Relaxed structures from a DFT study of randomly placed interstitial N atoms in Al3Ti (I4/mmm); D022 structure, 6.2 per 100 lattice sites

They can include metastable forms, forms that only their symmetry keeps from distorting, and reference structures, such as a clean host or a free molecule. Many lattices were held, and may come from another functional. Learned potentials proposed many of the starting structures, and made any amorphous part.

A periodic cell (144 Al, 12 N and 48 Ti atoms), relaxed in PBEsol with the lattice free:
204
Lattice="-7.7265 7.7471 -8.4781 3.8547 11.6109 8.4768 11.5849 3.866 -8.4802" pbc="T T T"
Al 3.922 13.51 -14.854
Al 1.991 11.574 -14.778
Ti 2.037 13.508 -12.767
Ti 5.811 9.643 -12.711
Ti 1.957 9.68 -12.738
Al 0.007 11.544 -12.69
Al 3.914 11.552 -12.7
Ti 5.808 13.494 -12.716
N 5.801 15.493 -12.745
Al 1.939 7.741 -10.592
Al 5.766 7.755 -10.597
Al 0.015 9.65 -10.583
Al 7.706 9.64 -10.576
Al -3.871 9.652 -10.604
Al 3.862 9.656 -10.588
Al -1.951 11.536 -10.592
Al 1.966 11.559 -10.594
Al 5.792 11.583 -10.583
Al 0.015 13.52 -10.552
Al 3.86 13.498 -10.604
Al 7.717 13.538 -10.573
Al 1.961 15.47 -10.61
Al 5.803 15.463 -10.544
Al 1.922 5.807 -8.474
Al 5.725 5.78 -8.495
N 7.708 5.774 -8.535
Al 9.705 5.836 -8.508
Ti -3.849 7.732 -8.461
Ti -0.011 7.721 -8.461
Al 9.638 9.644 -8.471
Al -5.778 9.651 -8.499
Al -1.911 9.657 -8.499
Al 1.922 9.658 -8.483
Al 5.768 9.721 -8.489
Ti -3.861 11.535 -8.456
Ti -0.004 11.604 -8.521
Ti 3.84 11.61 -8.481
Ti 7.75 11.618 -8.48
Al -1.875 13.521 -8.469
Al 1.92 13.509 -8.507
Al 5.789 13.502 -8.488
Ti 3.871 15.406 -8.494
Ti 7.693 15.488 -8.484
N 3.865 17.444 -8.477
Ti 7.73 19.352 -8.482
Al 5.871 21.25 -8.471
Ti 3.875 7.736 -8.445
Ti 7.672 7.806 -8.433
Al 5.844 17.434 -8.446
Al -3.86 5.749 -6.373
Al 0.005 5.77 -6.368
Al 3.795 5.774 -6.357
Al 7.715 5.773 -6.353
Al -5.762 7.703 -6.364
Al -1.929 7.72 -6.432
Al 1.913 7.742 -6.373
Al 9.669 7.75 -6.364
Al 5.762 7.77 -6.405
Al -3.852 9.655 -6.38
Al 0.005 9.685 -6.384
Al 3.821 9.709 -6.377
Al 7.731 9.719 -6.367
Al 11.553 9.703 -6.377
Al -1.913 11.584 -6.371
Al 1.906 11.598 -6.376
Al 5.757 11.614 -6.384
Al 9.662 11.628 -6.37
Al -0.009 13.515 -6.386
Al 3.837 13.511 -6.388
Al 7.718 13.561 -6.439
Al 1.904 15.462 -6.444
Al 5.768 15.467 -6.376
Al 9.662 15.51 -6.373
Al 7.73 17.424 -6.353
Al 9.66 19.319 -6.354
Al 5.732 3.836 -6.34
Al -3.832 13.585 -6.323
Al 3.871 17.458 -6.322
Al 5.839 19.372 -6.33
Al 7.787 21.247 -6.344
Al 3.868 21.271 -6.325
Al 3.807 3.809 -4.255
Al 0.037 7.735 -4.278
N 5.78 7.734 -4.255
Al 11.555 7.739 -4.275
Al 3.797 7.771 -4.281
Ti 5.788 9.767 -4.255
Al 3.815 11.591 -4.255
Al 7.72 11.598 -4.29
Al 11.585 11.637 -4.275
Ti 1.922 13.51 -4.254
Ti 5.701 13.546 -4.252
Ti -1.938 13.552 -4.281
N 1.897 15.505 -4.295
Al 11.599 15.493 -4.275
Al 7.695 15.559 -4.25
Ti 5.75 17.418 -4.269
Ti 1.927 17.512 -4.314
Al 11.563 19.327 -4.251
Al 0.021 3.839 -4.233
Ti -1.926 5.726 -4.231
Ti 5.694 5.715 -4.224
Ti 1.927 5.809 -4.176
Al -3.908 7.7 -4.241
N -1.938 7.725 -4.234
Al 7.781 7.777 -4.247
Ti -1.96 9.726 -4.243
Ti 1.893 9.675 -4.221
Ti 9.66 9.686 -4.197
Al -3.82 11.637 -4.21
Al -0.02 11.62 -4.248
N 7.697 13.58 -4.241
Ti 9.702 13.562 -4.225
Al -3.817 15.531 -4.22
Al -0.07 15.5 -4.223
Al 3.871 15.499 -4.212
Ti 9.656 17.403 -4.207
Al 7.722 19.329 -4.227
Al 3.888 19.404 -4.205
N 7.723 5.781 -4.133
Al 3.851 5.758 -2.167
Al 1.893 7.778 -2.182
Al 11.61 9.704 -2.181
Al 9.651 11.644 -2.19
Al 11.606 13.565 -2.163
Al 13.554 15.456 -2.192
Al 11.565 17.421 -2.173
Al 0.036 1.925 -2.119
Al 1.921 3.819 -2.115
Al -1.925 3.879 -2.106
Al -0.021 5.766 -2.105
Al -1.945 7.735 -2.069
Al 5.792 7.791 -2.098
Al -0.043 9.734 -2.127
Al 3.849 9.741 -2.144
Al 7.697 9.714 -2.142
Al -1.943 11.642 -2.109
Al 1.906 11.626 -2.128
Al 5.74 11.627 -2.132
Al 13.562 11.648 -2.15
Al -0.018 13.531 -2.115
Al 3.831 13.538 -2.112
Al -3.845 13.584 -2.115
Al 7.64 13.581 -2.086
Al -1.921 15.481 -2.118
Al 1.915 15.479 -2.054
Al 5.742 15.519 -2.105
Al 9.629 15.474 -2.14
Al -3.804 17.415 -2.135
Al -0.006 17.44 -2.116
Al 7.691 17.428 -2.12
Al 3.847 17.456 -2.113
Al -1.92 19.347 -2.131
Al 1.921 19.364 -2.12
Ti 7.727 7.741 -0.051
N 1.924 7.785 -0.051
Ti 0.019 3.867 0.031
Al 1.883 5.796 -0.045
N 3.879 5.819 -0.003
Ti -0.109 7.763 -0.024
Ti 3.931 7.828 -0.04
Al -1.95 9.736 -0.013
Al 5.81 9.718 0
Al 9.601 9.658 -0.042
Al 1.897 9.758 -0.006
Ti -0.012 11.626 0.001
Ti 3.859 11.605 -0.004
N 9.638 11.638 -0.043
Ti 7.61 11.666 -0.045
Ti 11.644 11.72 -0.016
Al -1.941 13.548 0.008
Al 1.925 13.528 0.023
Al 5.711 13.585 0.008
Al 9.583 13.595 0.015
Ti 11.531 15.363 0.007
Ti 0.011 15.455 -0.023
Ti 3.828 15.492 -0.019
Ti 7.694 15.47 -0.021
N 13.537 15.464 0.019
Al -1.885 17.376 0.002
Al 1.919 17.405 -0.003
Ti -3.757 19.327 0.001
Al 1.938 3.85 2.054
Al 5.829 7.778 2.115
Al -0.023 9.718 2.113
Al 3.883 9.708 2.122
Al 7.684 9.721 2.09
Al 1.929 11.63 2.13
Al 5.762 11.633 2.117
Al 0.002 13.549 2.126
Al 3.843 13.551 2.13
Al 7.646 13.555 2.123
Al 1.93 15.459 2.119
Al 5.752 15.471 2.12
Al 1.922 7.789 2.151
Al 9.611 11.658 2.156
Ti 1.946 5.895 4.198
Ti 1.935 9.672 4.227
Ti 5.807 9.687 4.224
Al 3.871 11.608 4.216
Ti 5.771 13.528 4.24
Ti 9.637 13.532 4.214
Al 7.68 11.635 4.256
Ti 1.926 13.553 4.304

A periodic cell (144 Al, 12 N and 48 Ti atoms), relaxed in PBEsol with the lattice free:
204
Lattice="13.5068 -1.9336 -4.2466 -1.9239 5.8036 -12.724 5.7904 13.5538 4.2439" pbc="T T T"
Al 9.667 3.911 -14.837
Al 7.726 5.812 -14.835
Al 11.598 5.804 -14.832
Al 9.667 7.696 -14.822
Ti 13.481 13.499 -12.768
Al 7.719 3.891 -12.717
Al 11.573 3.875 -12.74
Ti 1.923 5.794 -12.711
Ti 5.794 5.808 -12.716
Ti 9.657 5.789 -12.715
Al 3.838 7.68 -12.702
Al 7.752 7.692 -12.715
Al 11.571 7.716 -12.72
Ti 5.79 9.533 -12.711
Ti 9.649 9.656 -12.712
Ti 13.511 9.655 -12.688
Al 7.764 11.534 -12.699
Al 11.582 11.553 -12.72
Al 15.504 15.506 -12.699
Ti 13.529 5.803 -12.638
Al 13.525 7.763 -10.666
Al 11.546 1.935 -10.632
Al 1.923 3.876 -10.61
Al 5.784 3.876 -10.613
Al 9.634 3.874 -10.612
Al 0.004 5.807 -10.586
Al 3.857 5.786 -10.591
Al 7.709 5.787 -10.597
Al 11.529 5.792 -10.6
Al 1.932 7.713 -10.578
Al 5.786 7.692 -10.572
Al 9.64 7.712 -10.597
Al 0.018 9.633 -10.57
Al 3.857 9.607 -10.587
Al 7.705 9.611 -10.595
Al 11.568 9.667 -10.626
Al 1.922 11.56 -10.581
Al 9.654 11.6 -10.649
Al 13.529 11.62 -10.624
Al 3.837 13.54 -10.553
Al 11.59 13.543 -10.615
Al 15.454 13.549 -10.616
Al 7.732 13.55 -10.591
Al 9.647 15.527 -10.599
Al 13.516 15.516 -10.551
Al 11.572 17.469 -10.588
Al 5.798 11.578 -10.541
Al 5.804 15.547 -10.53
Al 13.486 5.786 -8.562
N 13.559 7.78 -8.586
Al 5.751 1.97 -8.502
Al 9.656 1.97 -8.495
Ti 7.706 3.844 -8.485
N 13.536 3.783 -8.499
Ti -0.002 3.875 -8.465
Ti 3.857 3.869 -8.487
Ti 11.51 3.912 -8.456
Al 1.944 5.779 -8.509
Al 5.792 5.791 -8.484
Al 9.559 5.813 -8.488
Al 5.74 9.634 -8.485
Al 9.649 9.633 -8.49
Al 1.965 9.678 -8.497
Al 13.534 9.728 -8.523
Ti 3.89 11.625 -8.532
Ti 7.648 11.594 -8.47
N 9.655 11.622 -8.461
Ti 11.651 11.62 -8.456
Ti 15.429 11.638 -8.471
Al 1.935 13.529 -8.476
Al 5.785 13.58 -8.456
Al 9.646 13.622 -8.484
Al 13.538 13.589 -8.499
Al 17.363 13.579 -8.504
Ti 3.857 15.486 -8.548
Ti 7.704 15.503 -8.524
Ti 11.59 15.493 -8.523
Ti 15.435 15.51 -8.521
Al 9.648 17.428 -8.477
Al 5.775 17.456 -8.463
Ti 3.855 7.711 -8.446
Ti 11.517 7.716 -8.439
Ti 7.701 7.767 -8.441
Al 9.651 0.063 -6.359
Al 3.87 1.939 -6.377
Al 7.704 1.945 -6.356
Al 11.552 1.918 -6.36
Al 1.965 3.822 -6.389
Al 5.791 3.843 -6.364
Al 9.595 3.842 -6.363
Al 13.553 3.765 -6.351
Al 3.898 5.743 -6.373
Al -0.004 5.755 -6.419
Al 7.684 5.773 -6.354
Al 11.551 5.774 -6.431
Al 1.984 7.715 -6.429
Al 5.77 7.709 -6.38
Al 9.606 7.719 -6.365
Al 13.546 7.772 -6.413
Al 3.893 9.705 -6.378
Al 7.665 9.691 -6.405
Al 11.599 9.675 -6.35
Al 15.481 9.73 -6.359
Al 1.991 11.656 -6.397
Al 5.75 11.666 -6.375
Al 13.523 11.682 -6.413
Al 17.372 11.675 -6.375
Al 3.872 13.592 -6.375
Al 7.693 13.593 -6.369
Al 11.591 13.635 -6.38
Al 15.45 13.615 -6.393
Al 5.786 15.511 -6.376
Al 9.639 15.523 -6.376
Al 13.51 15.527 -6.391
Al 3.875 17.438 -6.358
Al 13.51 0.012 -6.349
Al 9.683 11.656 -6.321
Ti 13.513 1.933 -4.252
Al -0.02 3.764 -4.256
N 11.606 5.743 -4.335
Ti 13.627 5.668 -4.324
N 1.933 7.712 -4.253
Al 3.91 7.705 -4.272
Al 7.702 7.739 -4.271
N 7.716 9.72 -4.323
Ti 9.757 9.696 -4.27
N 13.529 11.695 -4.273
Ti 5.794 13.586 -4.252
Ti 9.648 13.56 -4.276
Ti 17.344 13.584 -4.25
Al 7.721 15.498 -4.256
Ti 13.498 -1.905 -4.231
Al 7.702 0.049 -4.211
Al 11.598 0.039 -4.232
Ti 1.939 1.936 -4.238
Ti 5.792 1.916 -4.241
Ti 9.642 1.929 -4.238
Al 3.923 3.803 -4.241
Al 7.688 3.823 -4.248
Al 11.554 3.782 -4.212
Ti 2.021 5.671 -4.242
Ti 5.797 5.807 -4.173
Ti 9.559 5.786 -4.205
Al 11.553 7.722 -4.234
Al 15.479 7.751 -4.25
Ti 5.699 9.696 -4.197
Ti 13.519 9.718 -4.215
Ti 17.339 9.694 -4.217
Ti 2.068 9.76 -4.242
Al 3.888 11.711 -4.241
Al 7.705 11.697 -4.223
Al 11.555 11.698 -4.203
Al 15.506 11.696 -4.249
Ti 13.513 13.687 -4.249
N 13.518 7.688 -4.091
Al 7.716 5.736 -2.159
Al 5.789 0.004 -2.121
Al 3.871 1.899 -2.106
Al 7.711 1.897 -2.118
Al 1.982 3.786 -2.099
Al 5.785 3.781 -2.117
Al 9.637 3.783 -2.122
Al 13.531 3.815 -2.102
Al 3.876 5.718 -2.099
Al 11.549 5.735 -2.061
Al 15.456 5.737 -2.102
Al 1.979 7.703 -2.108
Al 5.76 7.747 -2.138
Al 9.676 7.748 -2.148
Al 17.34 7.737 -2.127
Al 3.862 9.737 -2.098
Al 7.747 9.735 -2.127
Al 11.587 9.737 -2.096
Al 15.459 9.729 -2.145
Al 5.774 11.693 -2.101
Al 9.654 11.697 -2.11
Al 13.504 11.699 -2.05
Al 17.379 11.688 -2.121
Al 7.714 13.625 -2.127
Al 11.569 13.615 -2.111
Al 5.778 15.502 -2.14
Al 13.499 7.706 -2.046
Al 1.937 1.926 0.022
Ti 3.893 3.839 0.017
Al 1.976 5.682 0.031
N 7.715 5.739 -0.038
Al 5.737 5.753 0.015
Ti 3.733 7.717 -0.016
Ti 7.85 7.746 -0.025
Ti 11.566 7.716 -0.035
N 5.802 7.754 0.004
Al 5.73 9.738 0.036
Al 9.733 9.749 0.01
N 15.434 9.701 -0.025
Ti 11.591 11.659 -0.02
Ti 15.428 11.702 -0.017
Ti 7.709 11.754 -0.006
Al 5.752 13.614 0.009
Al 9.665 13.592 0.009
N 7.734 9.748 0.124
Al 13.435 9.702 0.062
Al 5.765 11.693 2.135
Al 9.662 11.686 2.139
Al 7.713 13.578 2.137

A periodic cell (144 Al, 12 N and 48 Ti atoms), relaxed in PBEsol with the lattice free:
204
Lattice="-1.9357 -13.5262 -4.2367 13.5454 -1.9317 -4.2366 5.8059 -5.7978 12.7133" pbc="T T T"
Al 9.681 -15.447 -6.293
Al 7.735 -13.514 -6.345
Al 11.632 -13.504 -6.335
Al 9.685 -11.592 -6.331
Al 11.656 -9.685 -6.331
Ti 9.694 -5.811 -4.252
Ti 13.538 -17.298 -4.233
Al 7.727 -15.474 -4.244
Al 11.611 -15.417 -4.232
Ti -1.86 -13.528 -4.238
Ti 1.862 -13.531 -4.246
N 3.867 -13.529 -4.227
Ti 5.869 -13.521 -4.234
Ti 9.657 -13.537 -4.22
Ti 13.536 -13.528 -4.228
Al 7.777 -11.57 -4.229
Al 11.606 -11.597 -4.232
Al 3.869 -11.544 -4.242
Ti 5.814 -9.674 -4.197
Ti 9.696 -9.641 -4.241
Al 7.747 -7.736 -4.234
Al 11.644 -7.727 -4.214
Al 11.623 -3.925 -4.23
Al 9.659 -15.445 -2.181
Al 5.806 -7.726 -2.198
Al 3.828 -5.789 -2.162
Al 5.804 -3.878 -2.151
Al 11.622 -17.33 -2.121
Al 5.821 -15.456 -2.119
Al 13.561 -15.432 -2.109
Al -0.006 -13.501 -2.114
Al 3.868 -13.512 -2.053
Al 7.73 -13.501 -2.114
Al 11.631 -13.508 -2.118
Al 1.907 -11.586 -2.101
Al 5.834 -11.578 -2.099
Al 9.691 -11.584 -2.11
Al 13.544 -11.603 -2.112
Al 0.006 -9.671 -2.117
Al 3.831 -9.675 -2.128
Al 7.784 -9.668 -2.127
Al 11.623 -9.677 -2.106
Al 1.923 -7.74 -2.134
Al 9.699 -7.734 -2.114
Al 13.527 -7.742 -2.12
Al 7.776 -5.796 -2.142
Al 11.609 -5.801 -2.115
Al 9.67 -3.874 -2.107
Al 13.559 -3.839 -2.122
Al 7.752 -1.948 -2.133
N 5.792 -7.717 -0.097
Al 9.646 -17.422 -0.008
Al 13.598 -17.363 0.031
Ti 7.67 -15.457 0
Ti 11.67 -15.473 0.015
Ti 15.466 -15.452 0.031
Ti 3.873 -15.429 -0.024
N 9.671 -15.437 0.015
Al 1.939 -13.49 0.015
Al 5.808 -13.508 0.005
Al 9.671 -13.467 -0.01
Al 13.554 -13.505 -0.009
Ti 3.872 -11.589 0.007
Al 1.91 -9.682 -0.007
Al 5.79 -9.7 -0.036
Al 9.705 -9.671 -0.03
Al 13.558 -9.71 -0.023
Ti 15.462 -7.751 0.025
Ti 0.001 -7.739 0.002
Ti 3.791 -7.709 -0.014
Ti 7.806 -7.728 0.035
Al 1.898 -5.79 -0.033
Al 9.722 -5.781 -0.004
Al 13.476 -5.755 -0.024
N 15.461 -5.764 0.014
Al 5.802 -5.726 -0.032
Ti 0.011 -3.86 0.014
Ti 3.852 -3.869 0.001
Ti 7.749 -3.871 -0.013
Ti 11.62 -3.823 -0.004
Al 1.936 -1.958 -0.034
Al 5.801 -1.995 -0.023
Ti 7.74 -11.572 0.105
Ti 11.616 -11.605 0.073
Ti 11.648 -7.751 0.056
Al 1.916 -3.855 2.041
Al 13.554 -19.281 2.125
Al 7.708 -17.401 2.127
Al 11.632 -17.393 2.145
Al 15.49 -17.403 2.118
Al 5.779 -15.482 2.122
Al 13.547 -15.487 2.138
Al 1.94 -15.418 2.14
Al 3.842 -13.564 2.103
Al 7.709 -13.596 2.149
Al 11.644 -13.566 2.141
Al 15.473 -13.561 2.089
Al 1.918 -11.6 2.113
Al 5.757 -11.632 2.068
Al 9.689 -11.632 2.104
Al 13.581 -11.611 2.111
Al 11.633 -9.66 2.071
Al 15.521 -9.687 2.109
Al 3.798 -9.645 2.089
Al 7.743 -9.633 2.086
Al 1.881 -7.725 2.096
Al 5.76 -7.688 2.081
Al 9.7 -7.676 2.115
Al 13.574 -7.725 2.073
Al 3.836 -5.769 2.091
Al 7.736 -5.756 2.119
Al 11.613 -5.746 2.108
Al 9.653 -3.864 2.101
Al 5.805 -3.82 2.094
Al 3.843 -1.902 2.109
Al 9.673 -15.497 2.18
Al 15.495 -5.721 2.171
Al 11.609 -19.29 4.244
Ti 5.791 -17.39 4.239
Ti 9.673 -17.419 4.243
Al 3.836 -15.488 4.241
Ti 5.818 -13.661 4.241
Ti 9.66 -13.65 4.217
Al 3.781 -11.668 4.232
N 5.739 -11.651 4.181
N 9.692 -11.563 4.249
Ti 5.614 -9.665 4.221
N 7.656 -9.683 4.234
Ti 13.685 -9.741 4.242
N 11.685 -9.645 4.239
Ti 9.69 -9.53 4.242
Al 3.784 -7.682 4.196
N 13.599 -7.719 4.207
Al 11.629 -7.621 4.236
Ti 9.651 -5.809 4.234
Ti 17.402 -5.801 4.246
Ti 5.746 -5.668 4.229
Ti 13.584 -5.674 4.209
Al 3.894 -3.794 4.221
Al 7.719 -3.85 4.229
Al 15.496 -19.267 4.256
Ti 13.556 -17.408 4.253
Al 7.737 -15.546 4.26
Al 11.624 -15.515 4.267
Al 15.489 -15.545 4.259
N 15.5 -13.569 4.271
Ti 13.495 -13.527 4.262
Al 7.725 -11.672 4.251
Al 11.641 -11.639 4.255
Al 15.55 -11.597 4.262
Ti 1.974 -9.669 4.26
Al 15.554 -7.717 4.269
Al 7.709 -7.645 4.262
N 5.745 -7.669 4.39
Al 9.667 -19.331 6.286
Al 7.716 -17.405 6.344
Al 7.739 -13.612 6.344
Al 17.446 -7.724 6.319
Al 3.894 -17.38 6.351
Al 11.634 -17.396 6.356
Al 5.806 -15.497 6.371
Al 9.678 -15.501 6.357
Al 13.541 -15.486 6.392
Al 3.881 -13.596 6.361
Al 11.614 -13.59 6.38
Al 15.505 -13.552 6.434
Al 5.786 -11.651 6.398
Al 9.685 -11.634 6.401
Al 13.56 -11.625 6.397
Al 17.469 -11.611 6.375
Al 3.863 -9.695 6.388
Al 7.731 -9.65 6.409
Al 15.499 -9.693 6.38
Al 11.63 -9.649 6.421
Al 9.669 -7.68 6.367
Al 13.569 -7.7 6.407
Al 11.606 -5.755 6.366
Al 3.856 -5.745 6.39
Al 7.726 -5.735 6.37
Al 5.792 -3.841 6.365
Al 5.762 -7.693 6.451
Ti 7.736 -11.593 8.387
Ti 11.594 -11.616 8.443
Ti 7.72 -7.731 8.409
Ti 11.636 -7.728 8.443
Al 5.806 -17.36 8.478
Ti 3.878 -15.462 8.483
Ti 7.748 -15.486 8.476
Al 5.848 -13.581 8.489
Al 9.652 -13.563 8.473
Ti 3.957 -11.642 8.464
Al 5.811 -9.659 8.514
Al 9.675 -9.65 8.5
Al 13.546 -9.708 8.506
Ti 3.878 -7.725 8.48
Ti 15.421 -7.724 8.452
N 17.427 -7.733 8.467
Al 5.81 -5.767 8.474
Al 9.654 -5.805 8.457
Al 5.826 -11.611 10.59
Al 7.734 -9.668 10.579
Al 5.839 -7.742 10.57
Al 9.651 -7.746 10.56
Al 7.738 -5.796 10.566
